Calculated properties

Calculations on cubic Cu₂LiTi in Fm3̄m, no. 225 with DFT-r2SCAN yield a cell volume per atom of 13.2 Å³ per atom.
Calculations on cubic Pb₂MnWO₆ (lead manganese tungstate) in Fm3̄m, no. 225 with PBEsol+DMFT at 600 K yield a percentage of magnetic-ion-derived states at the poorer edge of the DMFT gap E_g, reported as 0 if E_g is zero or set by a wide band of 0.0 % and a DMFT lasting moment m averaged over the Mn sites of 4.8 Bohr magnetons.
With DFT-r2SCAN, we obtain for hexagonal Pt₃SiY₂ in P6/mmm, no. 191 a calculated density of 10.94 g/cc, a cohesive energy of the solid of 6.21 eV/atom and a density of states at the Fermi level of 0.585 per eV per atom.
With DFT-r2SCAN, we obtain for tetragonal AsKMn₂Te in I4mm, no. 107 a formation energy of -0.77 eV/atom.
Calculations on orthorhombic Pt₂VW in Pmm2, no. 25 with DFT-r2SCAN yield a calculated density of 17.69 g/cc and a cohesive energy of the solid of 6.43 eV/atom.
Calculations on Na2CaCl4 in P4122 (no spin) with r²SCAN+rVV10 yield a formation energy of -2.40 eV/atom.
Calculations on La4BiO4Br in C2/m with DFT-r2SCAN yield a magnetic moment of 0.00 μB/atom.
Calculations on triclinic F₇InTe in P1, no. 1 with r²SCAN+rVV10 yield a calculated density of 5.11 g/cc, an energy relative to competing phases of 81 meV per atom and a cohesive energy of the solid of 3.71 eV/atom.
Calculations on sulvanite copper niobium sulfide with r²SCAN+rVV10 yield a calculated density of 4.25 g/cc, an energy relative to competing phases of -28 meV per atom and a cohesive energy of the solid of 4.62 eV/atom.
With DFT-r2SCAN, we obtain for cubic Cu₃Ga in Pm3̄m, no. 221 a magnetic moment of 0.00 μB/atom.
With r²SCAN+rVV10, we obtain for tetragonal OSb₂Yb₄ in I4/mmm, no. 139 a modulus of elasticity in shear of 40 GPa and an E of 99 GPa.
Calculations on Cs2Pt in Fm-3m with DFT-PBE yield a cell volume per atom of 46.6 Å³ per atom.
With DFT-r2SCAN, we obtain for triclinic F₄ORbSb in P1̄, no. 2 a cell volume per atom of 18.0 Å³ per atom.
With DFT-PBE, we obtain for orthorhombic Ho₂S₃ (holmium(III) sulfide) in Pnma, no. 62 a cell volume per atom of 21.3 Å³ per atom.
With r²SCAN+U, we obtain for Cr3O4 in Immm a calculated density of 5.04 g/cc, an energy relative to competing phases of 255 meV per atom and a density of states at the Fermi level of 0.44 per eV per atom.
With r²SCANh, we obtain for monoclinic CdS₂O₇ (cadmium disulfate) in P2₁, no. 4 a cell volume per atom of 15.1 Å³ per atom.